Computed values

When SrPdGa3 (Cmcm) (r2SCAN structure, axes c < a < b) is calculated with DFT-PBEsol, the a-axis ρ₀λ figure of merit in the constant-mean-free-path approximation is 19.0 ×10⁻¹⁶ Ω m², the b-axis ρ₀λ figure of merit in the constant-mean-free-path approximation is 25.6 ×10⁻¹⁶ Ω m², the resistivity–mean free path product for transport along c, constant-λ approximation is 18.0 ×10⁻¹⁶ Ω m² and the resistivity-mean free path product ρλ in the constant-λ approximation (from the orientationally averaged conductivity) is 20.4 ×10⁻¹⁶ Ω m².
When Zr5Ge3 (P63/mcm) (r2SCAN structure) is calculated with DFT (r2SCAN), the a-axis ρ₀λ figure of merit in the constant-mean-free-path approximation is 32.4 ×10⁻¹⁶ Ω m², the resistivity–mean free path product for transport along c, constant-λ approximation is 17.7 ×10⁻¹⁶ Ω m² and the resistivity-mean free path product ρλ in the constant-λ approximation (from the orientationally averaged conductivity) is 25.4 ×10⁻¹⁶ Ω m².
We ran DFT-PBEsol on hcp Ru (P6_3/mmc, No. 194) (remark: not checked against measurements) and found that its a-axis ρ₀λ figure of merit in the constant-mean-free-path approximation is 5.11 ×10⁻¹⁶ Ω m², its resistivity–mean free path product for transport along c, constant-λ approximation is 3.78 ×10⁻¹⁶ Ω m² and its orientation-averaged ρ₀λ figure of merit in the constant-mean-free-path approximation is 4.58 ×10⁻¹⁶ Ω m².
We ran r²SCAN+SOC on ScNiGe (Pnma) (r2SCAN structure, axes b < a < c) and found that its a-axis ρ₀λ figure of merit in the constant-mean-free-path approximation is 20.1 ×10⁻¹⁶ Ω m², its b-axis ρ₀λ figure of merit in the constant-mean-free-path approximation is 10.4 ×10⁻¹⁶ Ω m², its resistivity–mean free path product for transport along c, constant-λ approximation is 30.8 ×10⁻¹⁶ Ω m² and its resistivity-mean free path product ρλ in the constant-λ approximation (from the orientationally averaged conductivity) is 16.8 ×10⁻¹⁶ Ω m².
When Lu3Ir3Ga8 (Immm, No. 71) (r²SCAN geometry, a < b < c setting) is calculated with DFT-PBEsol, the a-axis ρ₀λ figure of merit in the constant-mean-free-path approximation is 16.0 ×10⁻¹⁶ Ω m², the b-axis ρ₀λ figure of merit in the constant-mean-free-path approximation is 18.5 ×10⁻¹⁶ Ω m², the resistivity–mean free path product for transport along c, constant-λ approximation is 31.8 ×10⁻¹⁶ Ω m² and the resistivity-mean free path product ρλ in the constant-λ approximation (from the orientationally averaged conductivity) is 20.3 ×10⁻¹⁶ Ω m².
We ran DFT (r2SCAN) on Li2RhAl (F-43m, No. 216) (after r2SCAN structural relaxation) and found that its product of bulk resistivity and electron mean free path, ρ₀λ, for constant mean free path is 9.60 ×10⁻¹⁶ Ω m².
We ran LAK on ThCr2Si2-type BaRh2As2 (after r2SCAN structural relaxation) and found that its a-axis ρ₀λ figure of merit in the constant-mean-free-path approximation is 13.6 ×10⁻¹⁶ Ω m², its resistivity–mean free path product for transport along c, constant-λ approximation is 17.5 ×10⁻¹⁶ Ω m² and its resistivity-mean free path product ρλ in the constant-λ approximation (from the orientationally averaged conductivity) is 14.7 ×10⁻¹⁶ Ω m².
When Nb3B4 (Immm, No. 71) (r²SCAN geometry, a < b < c setting) is calculated with r²SCAN+SOC, the a-axis ρ₀λ figure of merit in the constant-mean-free-path approximation is 8.82 ×10⁻¹⁶ Ω m², the b-axis ρ₀λ figure of merit in the constant-mean-free-path approximation is 11.0 ×10⁻¹⁶ Ω m², the resistivity–mean free path product for transport along c, constant-λ approximation is 12.7 ×10⁻¹⁶ Ω m² and the resistivity-mean free path product ρλ in the constant-λ approximation (from the orientationally averaged conductivity) is 10.6 ×10⁻¹⁶ Ω m².
When α-La3Al11 (r²SCAN geometry, a < b < c setting) is calculated with LAK, the a-axis ρ₀λ figure of merit in the constant-mean-free-path approximation is 28.5 ×10⁻¹⁶ Ω m², the b-axis ρ₀λ figure of merit in the constant-mean-free-path approximation is 25.1 ×10⁻¹⁶ Ω m², the resistivity–mean free path product for transport along c, constant-λ approximation is 25.3 ×10⁻¹⁶ Ω m² and the resistivity-mean free path product ρλ in the constant-λ approximation (from the orientationally averaged conductivity) is 26.2 ×10⁻¹⁶ Ω m².
We ran DFT (r2SCAN) on Mo3B2 (P4/mbm, No. 127) (after r2SCAN structural relaxation) and found that its a-axis ρ₀λ figure of merit in the constant-mean-free-path approximation is 8.15 ×10⁻¹⁶ Ω m², its resistivity–mean free path product for transport along c, constant-λ approximation is 10.5 ×10⁻¹⁶ Ω m² and its resistivity-mean free path product ρλ in the constant-λ approximation (from the orientationally averaged conductivity) is 8.81 ×10⁻¹⁶ Ω m².
We ran r²SCAN+SOC on LuPd2Si (Pnma, No. 62) (DFT structure at the r2SCAN level, a axis longest and c shortest) and found that its a-axis ρ₀λ figure of merit in the constant-mean-free-path approximation is 36.1 ×10⁻¹⁶ Ω m², its b-axis ρ₀λ figure of merit in the constant-mean-free-path approximation is 19.1 ×10⁻¹⁶ Ω m², its resistivity–mean free path product for transport along c, constant-λ approximation is 45.5 ×10⁻¹⁶ Ω m² and its resistivity-mean free path product ρλ in the constant-λ approximation (from the orientationally averaged conductivity) is 29.4 ×10⁻¹⁶ Ω m².
When rock-salt HfN (Fm-3m, No. 225) is calculated with hybrid DFT (HSE06) (remark: not checked against measurements), the product of bulk resistivity and electron mean free path, ρ₀λ, for constant mean free path is 6.61 ×10⁻¹⁶ Ω m².